{"compound": "TiN/o-Hf0.5Zr0.5O2/TiN stack in short circuit ((001)-oriented Pca2_1 film, Ti-terminated (111) electrodes)", "system": "8 cation planes thick, ordered alloy, rock-salt TiN strained to fit the film, abrupt single-domain model, polarization counted from cubic fluorite, with Ti in place of all the outermost cations at its top interface, polarized away from the top interface, at the interface that the polarization points toward", "method": "r2SCAN+rVV10", "remark": "not checked against measurements; the film became distorted at an interface; the film reconstructed here", "areal density of contacts from the film's O to the electrode's Ti [per nm²]": 22.7, "shortest length of contacts from the film's O to the electrode's Ti [Å]": 2.09, "mean length of contacts from the film's O to the electrode's Ti [Å]": 2.18, "areal density of contacts from the film's Hf to the electrode's Ti [per nm²]": 12.6, "shortest length of contacts from the film's Hf to the electrode's Ti [Å]": 2.87, "mean length of contacts from the film's Hf to the electrode's Ti [Å]": 3.27}